First-principles data

reaction MoH2Cp2(g) + 4/3 (CH3)2NNH2(g) → Mo(s) + 2 cyclo[CH2CH2CH2CHCH](g) + 4/3 CH3NCH2(g) + 2/3 N2(g); rev-vdW-DF2 (remark: this method missed its lab check, putting depositions too far uphill); E_elec(products) − E_elec(reactants) -1.43 eV; reaction Gibbs energy at 200 °C with all gaseous species at partial pressures of 1 bar -2.82 eV; reaction Gibbs energy at 300 °C with all gaseous species at partial pressures of 1 bar -3.10 eV; reaction Gibbs energy at 400 °C with all gaseous species at partial pressures of 1 bar -3.39 eV
the reaction Ru(CH2CHCHCH2)(PhEt)(g) + 24 O3(g) → Ru(s) + 12 CO2(g) + 8 H2(g) + 24 O2(g), PhEt: ethylbenzene; r2SCAN+rVV10//rev-vdW-DF2 (remark: this method missed its lab check, putting depositions too far uphill); E_elec(products) − E_elec(reactants) -89.64 eV; reaction Gibbs energy at 200 °C with all gaseous species at partial pressures of 1 bar -102.92 eV; reaction Gibbs energy at 300 °C with all gaseous species at partial pressures of 1 bar -105.48 eV; reaction Gibbs energy at 400 °C with all gaseous species at partial pressures of 1 bar -108.02 eV